Calculated properties

* NaCuC2 in P4/mmm, tetragonal: r2SCAN formation energy 0.28 eV per atom